Compound & Space group & System & Method & Calculated bandgap [eV] & lab value \\
\hline
GaInSb₂ & R3m & - & r²SCAN+SOC & 0.00 & Ga0.5In0.5Sb (alloy, F-43m): band gap 0.43 eV \\
PtS₃SeTa & P3m1 & - & HISS+SOC & 0.00 & - \\
AlBiCsH & P3m1 & - & HSE & 1.13 & - \\
Cd3HgTe4 & R3m & at 2 GPa & r²SCAN+SOC & 0.39 & Cd0.75Hg0.25Te (alloy, F-43m): optical gap 1.15 eV (film, electrodeposited as x = 0.72, annealed at 300 C with Hg loss, optical absorption) \\